{"formula": "CoS2O6F2", "sg": "P-3", "case": "sheet, 1 layer", "xc": "HSE06", "magnetic moment [μ_B/atom]": 0.27}
{"formula": "cubic V6IrGa", "sg": "Pm-3", "case": "substitutional Ge on the Ga site, 1 of 4 replaced", "xc": "rMS-RPBEl", "remark": "doubtful: it includes the strain energy of another functional's geometry", "ΔE_sub [eV]": -0.44}